Computed values

DFT (r2SCAN) gives NaGeO(AsO4) (Pnma) a density of 4.53 g/cm³, an energy above competing phases of 68 meV/atom and a cohesive energy of 4.39 eV/atom.
DFT (r2SCAN) predicts that BaCO3 (R3m) (NSP calculation) has a density of 4.38 g/cm³ and a cohesive energy of 6.06 eV/atom. In experiments on BaCO3 (witherite, Pnma), the density is 4.308 g/cm³ (calculated from unit cell).
DFT (PBE) predicts that FeB-type TiSi (Pnma) has a density of 4.23 g/cm³, an energy above competing phases of -36 meV/atom, a cohesive energy of 5.69 eV/atom and a states at Fermi level of 0.27 per eV per atom. Experimentally, it has a density of 4.21 g/cm³ (X-ray).
DFT (r2SCAN) gives KBa2Tl (Fm-3m) a density of 4.84 g/cm³, an energy above competing phases of 146 meV/atom, a cohesive energy of 1.91 eV/atom and a states at Fermi level of 0.65 per eV per atom.
r²SCAN+U gives KCoO2 (I-42d) a density of 3.65 g/cm³ and an energy above competing phases of 18 meV/atom. As measured, KCoO2 (tetragonal, P4/nmm) has a density of 3.65 g/cm³ (powder, directly measured, not X-ray density).
r²SCAN+rVV10 predicts that LiHo(CN2)2 (C2/m) has a density of 4.23 g/cm³ and an energy above competing phases of 23 meV/atom.
DFT (r2SCAN) predicts that LaGd2Pt2 (R-3) has a density of 10.89 g/cm³, an energy above competing phases of 35 meV/atom, a cohesive energy of 5.70 eV/atom and a states at Fermi level of 0.72 per eV per atom.
DFT (PBE) predicts that TmPdIn (P-62m) has a density of 10.03 g/cm³, an energy above competing phases of -35 meV/atom and a states at Fermi level of 0.76 per eV per atom.
r²SCAN+rVV10 predicts that Cs2SnSb2 (Ibam) has a density of 4.49 g/cm³, an energy above competing phases of -2 meV/atom and a cohesive energy of 2.65 eV/atom.
r²SCAN+rVV10 gives MnRhTe (F-43m) a density of 8.31 g/cm³, an energy above competing phases of 24 meV/atom, a cohesive energy of 4.37 eV/atom and a states at Fermi level of 0.42 per eV per atom.
r²SCAN+U gives LiAlO2 (Cmc21) (NSP calculation) a density of 3.34 g/cm³. When LiAlO2 (phase not stated) is measured, the density is 2.554 g/cm³.
DFT (r2SCAN) predicts that ZrVGe (I4/mmm) has a density of 6.94 g/cm³, an energy above competing phases of -87 meV/atom, a cohesive energy of 5.50 eV/atom and a states at Fermi level of 0.34 per eV per atom.